[LAK on r²SCAN geometries] amorphous InGaZnO4, O atom (bonded to 1 In, 1 Ga and 2 Zn; 3.48 Å from the defect) at an O vacancy holding one H (charge +1; as H on metal; the missing O was bonded to 1 In and 3 Zn; nearest metals Zn at 1.9 Å, Zn at 2.0 Å, In at 2.0 Å, Zn at 2.8 Å and Zn at 3.3 Å) (remark: such values missed their lab check; a learned potential made the glass; includes a lasting rearrangement of the glass): ¹⁷O quadrupolar coupling constant C_Q = -2.69 MHz